Calculated properties

Q: What does HSE06 give for vaterite BLuO3 (C2/c, monoclinic)?
A: The calculated least direct gap is 7.49 eV.

Task: estimate the r²SCAN+rVV10 result for K2Sc6Te9 (P6_3/mcm, hexagonal).
Answer: formation energy -1.44 eV/atom

Task: estimate the r²SCAN+rVV10 result for L10 AgSbTe2.
Answer: shear modulus 23 GPa and Young's modulus 61 GPa

Task: estimate the r²SCAN+rVV10 result for CoNb4S9 (Cm, monoclinic) (NSP calculation).
Answer: formation energy -0.94 eV/atom